Simulation summary

- clean amorphous Al<sub>2</sub>O<sub>3</sub> surface, surface Al atom (bonded to 4 O; 2.4 Å below the adsorbate-free surface's top heavy atom) beside reacted InMe3 (split into C2H6In (on O) and CH3 (on Al)), θ = 0.90 nm⁻²: HSE06 ΔSCF on r2SCAN+rVV10 geometries (remark: its lab check passed, but had no case like this; one small patch, and a learned potential made the glass; its calibration, in a metal, may not carry over; other products may be lower) Al 2p3/2 core ionization energy (relative to the vacuum level of the surface with no adsorbate, calibrated using one experimental peak) 80.31 eV